monoclinic sodium indium chromium sulfide (Na2InCrS4) (space group P2/m); r2SCAN; mean Na Bader volume: 9.1 Å3; mean In Bader volume: 14.6 Å3; mean Cr Bader volume: 10.2 Å3; mean S Bader volume: 28.2 Å3
monoclinic C4H6DyFO6 (space group C2/m); r²SCAN+rVV10; mean Dy Bader volume: 12.7 Å3; mean H Bader volume: 4.3 Å3; mean C Bader volume: 6.3 Å3; mean O Bader volume: 14.8 Å3; mean F Bader volume: 13.5 Å3
trigonal radium cobalt niobium oxide (Ra3CoNb2O9) (space group P-3m1); r²SCAN+U; mean Ra Bader volume: 23.8 Å3; mean Co Bader volume: 9.6 Å3; mean Nb Bader volume: 9.1 Å3; mean O Bader volume: 12.8 Å3
hexagonal intermetallic YFe (space group P63/mmc); r²SCAN+rVV10; mean Y Bader volume: 25.0 Å3; mean Fe Bader volume: 20.8 Å3
cubic intermetallic LaMgAuSn (space group F-43m); r2SCAN; mean La Bader volume: 22.2 Å3; mean Mg Bader volume: 8.0 Å3; mean Au Bader volume: 32.6 Å3; mean Sn Bader volume: 37.3 Å3
CuC6O4N8H4 (space group P-1); r²SCAN+rVV10; mean Cu Bader volume: 9.4 Å3; mean C Bader volume: 8.4 Å3; mean O Bader volume: 15.2 Å3; mean N Bader volume: 12.7 Å3; mean H Bader volume: 5.2 Å3
tetragonal intermetallic ZrIrIn5 (space group P4/mmm); r2SCAN; mean Zr Bader volume: 17.5 Å3; mean Ir Bader volume: 23.9 Å3; mean In Bader volume: 22.3 Å3
K4MnCl6 (space group Im-3m); r²SCAN+U+rVV10; mean K Bader volume: 21.7 Å3; mean Mn Bader volume: 11.3 Å3; mean Cl Bader volume: 34.6 Å3
monoclinic silver tin fluoride (Ag2SnF6) (space group P21/c); r2SCAN; mean Ag Bader volume: 20.3 Å3; mean Sn Bader volume: 9.2 Å3; mean F Bader volume: 15.1 Å3
orthorhombic Sc5CP2 (space group Pbam); r2SCAN; mean Sc Bader volume: 12.4 Å3; mean C Bader volume: 19.4 Å3; mean P Bader volume: 27.5 Å3
orthorhombic C14H14CdN4O4 (space group Iba2); r²SCAN+rVV10; mean Cd Bader volume: 15.6 Å3; mean C Bader volume: 9.9 Å3; mean O Bader volume: 14.5 Å3; mean N Bader volume: 15.4 Å3; mean H Bader volume: 5.2 Å3
monoclinic ordered CuGaSe0.5S1.5 (space group C2); r2SCAN; mean Cu Bader volume: 14.1 Å3; mean Ga Bader volume: 13.0 Å3; mean Se Bader volume: 27.7 Å3; mean S Bader volume: 24.3 Å3
rhombohedral sodium lead scandium oxide (NaPb2ScO6) (space group R3); r2SCAN; mean Na Bader volume: 7.9 Å3; mean Pb Bader volume: 14.6 Å3; mean Sc Bader volume: 8.7 Å3; mean O Bader volume: 14.5 Å3
6H-perovskite Ba3CoSb2O9; r²SCAN+U; mean Ba Bader volume: 22.7 Å3; mean Co Bader volume: 9.0 Å3; mean Sb Bader volume: 8.9 Å3; mean O Bader volume: 13.5 Å3
orthorhombic scandium iridium silicide (Sc3Ir6Si5) (space group Pmmn); r2SCAN; mean Sc Bader volume: 10.1 Å3; mean Ir Bader volume: 21.2 Å3; mean Si Bader volume: 10.7 Å3
tetragonal magnesium gold telluride (MgAu5Te) (space group P4/mmm); r2SCAN; mean Mg Bader volume: 5.5 Å3; mean Au Bader volume: 21.5 Å3; mean Te Bader volume: 27.0 Å3